Simulation summary

Within r2SCAN, Ba3CuRu2O9 (space group P21/m) is found to have an average Ba Bader charge of 1.62 e, an average Cu Bader charge of 1.26 e, an average Ru Bader charge of 2.00 e and an average O Bader charge of -1.13 e.

Zn4Ag5Ca2 (space group Immm, No. 71) was studied in r2SCAN, where its spectral width of the indefinite-permittivity range equals 0.00 eV and its average interband ε₂ between 800 and 2500 nm equals 39.